BaSrZr2O6 (P4/mmm), +1.5% biaxial strain in the (001) plane by HSE06@PBE => calculated band gap 5.01 eV
Ni2GeSi (P21/m), at 2 GPa by r²SCAN => calculated band gap 0.00 eV
Zn₃HgCdS₅ (R3m), +1.6% biaxial strain in the (0001) plane, other dimensions held by r²SCAN => calculated band gap 1.13 eV
HfSiC₂ (P6₃mc), +1.5% biaxial strain in the (0001) plane, other dimensions held by HSE06@PBE => calculated band gap 1.94 eV
PbFCl-type bismuth oxide bromide by HSE03 => calculated band gap 2.83 eV; vs experiment: band gap = 2.75 eV
cubic SZO (Pm3̄m) by GW (G0W0 from PBE) => calculated band gap 4.95 eV
HfZrW2Mo2 (Imm2), +2.25% biaxial strain in the (001) plane by SCAN => calculated band gap 0.00 eV
Li2TaSbO6 (R3) by HSE06@PBE => calculated band gap 4.74 eV